DFT results

crystal  symmetry  method  remark  net spin moment [μ_B/atom]
Sr4CoFeGa2As2O6  P-4m2  r2SCAN  -  0.00
CoPtGa2O6  Pbcn  r²SCAN+U  the magnetic order is undecided  0.00
CoFeMgSc3  R3m, No. 160  r2SCAN  -  0.27
CuHf2O5  Pnma, No. 62  r2SCAN  -  0.00
InTa3N6  P-31m  r2SCAN  -  0.00
MoFeSi  Cmcm  r2SCAN  -  0.00
Ag5In2La  R-3m, No. 166  r2SCAN  -  0.00
KNaNpO3  P-1, No. 2  r2SCAN  the magnetic order is undecided  0.50